MnIrCoPb (F-43m) / HSE12s / V/N 16.3 Å³ per atom